Computed values

Within DFT (r2SCAN), hexagonal SnMnZr in P63/mmc, No. 194 is found to have a magnetisation of 0.68 T and a spin polarisation at Fermi level of -7 %. CrSn3Se6 in R3 was studied in r2SCAN+rVV10, where its magnetisation equals 0.097 T and its spin polarisation at Fermi level equals 29 %. monoclinic TiCe2K2S6 in C2/m, No. 12 was studied in r2SCAN+rVV10, where its magnetisation equals 0.077 T and its spin polarisation at Fermi level equals 100 %. tetragonal PuCeLi2F8 in I-4, No. 82 was studied in r2SCAN+U, where its magnetisation equals 0.44 T.